Calculated properties

## Pd3S2 (space group R32, no. 155), (10-11) surface plane, 13.1 Å thick
GGA-PBEsol results
work function: 4.9 eV

## Al3Co2Hf3Rh (space group P-62m, no. 189)
SevenNet-0 (machine-learned potential) results
formation energy: -0.7 eV per atom

## B5GaP6 (space group Cm, no. 8), neutral Ga_B center (site 2 of 5), 24-atom simulation cell
GFN1-xTB (tight binding) results
theoretical widest gap near the Fermi level: 0.871 eV
theoretical gap between filled and empty levels: 0.871 eV

## ScTi2Zn6 (space group P6/mmm, no. 191)
rev-vdW-DF2 results
theoretical band gap: 0.0 eV

## fcc Ir, Y_Ir center, substituted fraction x = 1/27
GGA-PBEsol results
lattice constant a: 3.855 Å
mean distance from the doped site to its 12 nearest neighbours: 2.752 Å
change in volume per atom: 1.938 %

## F6GaNaSr (space group P312, no. 149), neutral O_i center, 27-atom simulation cell
r²SCAN+D4 results
theoretical widest gap near the Fermi level: 4.365 eV
theoretical gap between filled and empty levels: 4.365 eV

## SrNi4P2, (001) film, about 9 Å thick (on the ordered crystal's own axes), with Ba for the outermost Sr
GGA-PBEsol results
density of states within about 0.2 eV of the Fermi level: 0.899 states/eV per atom

## Li2N2Ti (space group P-3m1, no. 164), (11-20) surface plane, 9.1 Å thick
r²SCAN results
surface energy: 1.6 J/m²

## TaMoS3Se (space group R3m), Te substituting for Se, 1 in 4
LDA results
remark: doubtful: it includes the strain energy of another functional's geometry
substitution energy: 0.7 eV

## O5VW (space group P4/n, no. 85)
GGA-PBEsol results
largest spin moment on one atom: 0.863 μB

## ordered PbS0.25Se0.75 (space group Pmm2, no. 25), neutral V_Pb center (site 1 of 3), 32-atom simulation cell
HSE results
theoretical widest gap near the Fermi level: 0.683 eV
theoretical gap between filled and empty levels: 0.000 eV
largest spin moment on one atom: 0.000 μB

## MoSSe (space group Pmma, no. 51), freestanding sheet, 1-layer slab
HSEsol results
theoretical smallest direct gap: 2.113 eV

## ordered Zn0.1Cd0.3Hg0.6S0.2Te0.8 (space group Cm, no. 8)
r²SCAN results
formation energy: -0.4 eV per atom

## ordered Sn0.5Ge0.5Se2 (space group P21/m, no. 11)
BEEF-vdW results
theoretical smallest direct gap: 0.344 eV

## CdHg2Se3 (space group Cmc21, no. 36)
Stillinger-Weber (force field) results
bulk modulus: 52 GPa

## C54 Si2Ti, Pb_Ti center, substituted fraction x = 1/12
r²SCAN+SOC results
remark: doubtful: it includes the strain energy of another functional's geometry
substitution energy: 6.2 eV

## ClIPdSe (space group P-1, no. 2), freestanding sheet, 1-layer slab
HSE results
theoretical smallest direct gap: 2.236 eV

## In2PbBr6 (space group R3)
HSE results
theoretical widest gap near the Fermi level: 2.785 eV
theoretical gap between filled and empty levels: 2.785 eV

## Y3PtAu2In3 (space group P-62m), (10-10) surface, 13.3 Å film
HSE results
remark: doubtful: it includes the strain energy of another functional's geometry
surface energy: 1.4 J/m²

## PdPt3S8 (space group R-3m, no. 166), freestanding sheet, 1-layer slab
LDA results
remark: doubtful: it includes the strain energy of another functional's geometry
formation energy: -0.4 eV per atom

## cubic AsGa, Ir_Ga center, substituted fraction x = 1/16
DD-RSH-CAM results
remark: doubtful
theoretical gap between filled and empty levels: 0.000 eV

## AlRu2Sc3 (space group P4/mmm, no. 123), (101) surface plane, 9.2 Å thick
HSE results
remark: doubtful: it includes the strain energy of another functional's geometry
surface energy: 2.1 J/m²

## WMoAl2N4 (space group P3m1), (11-20) surface, 6.0 Å film
GGA-PBEsol results
electron affinity: 3.7 eV

## CoLa2Si (space group R3m, no. 160), (11-20) surface plane, 6.1 Å thick
r²SCAN results
work function: 2.8 eV